Computed values

reaction Si2H6* → 2 SiH3* on Si-terminated C54-TiSi2(111) precovered with 4.4 CH3CH(CH3)O per nm², simulation cell of 1.36 nm² in the surface plane; rev-vdW-DF2 (remark: this method missed its lab check on clean surfaces' barriers; the surface itself rearranges; the layer rearranges into a lower form than its reference; an adsorbed state may be short-lived; the layer has a lower arrangement that the search missed; counts from the reactant's rearranged layer; the top may be too high, as its layer is in a higher form than the reactant's; the search may have missed a lower arrangement of the layer; only an estimate, as no saddle converged); reaction barrier measured from the adsorbed reactant: 1.30 eV
the reaction CH2CCHCCH2* → CH2CCHCCH* + H* on Mo(111); optB88-vdW//rev-vdW-DF2 (remark: the same calculation in rev-vdW-DF2 missed its lab check); reaction barrier measured from the adsorbed reactant: 0.46 eV
CCHCH2CO(a) → CCHCHCO(a) + H(a) on the Ru(0001) facet; rev-vdW-DF2 (remark: this method missed its lab check); reaction barrier measured from the adsorbed reactant: 0.28 eV
the reaction Ir(CH2CHCHCH2)(Cp)* → Ir(CH2CHCHCH2)* + (Cp)* on Ir(111); RPBE//rev-vdW-DF2 (remark: the saddle is mainly another motion than the bond's breaking; the reactant is unbound in this method, so this means little); reaction barrier measured from the adsorbed reactant: 1.21 eV
reaction Rh(acac)(cod)* → Rh(CH3C(O)CHC(CH2)O)(cod)* + H* on Rh(111) precovered with 0.6 acac per nm², 1.57 nm² cell, acac: acetylacetonate, cod: 1,5-cyclooctadiene; RPBE//rev-vdW-DF2 (remark: the reactant is unbound in this method, so this means little); reaction barrier measured from the adsorbed reactant: 0.55 eV
the reaction MoHCp2* → MoCp2* + H* on Mo/Si-terminated tetragonal MoSi2(110); rev-vdW-DF2 (remark: this method missed its lab check); reaction barrier measured from the adsorbed reactant: 0.57 eV
dissociation of adsorbed Al(CH3)3Cl into adsorbed Al(CH3)3 and an adsorbed Cl atom on Al-terminated γ-TiAl(110); r²SCAN+rVV10//rev-vdW-DF2 (remark: the same calculation in rev-vdW-DF2 missed its lab check; only an estimate, as no saddle converged; the slab's lower magnetic state isn't used); reaction barrier measured from the adsorbed reactant: 0.53 eV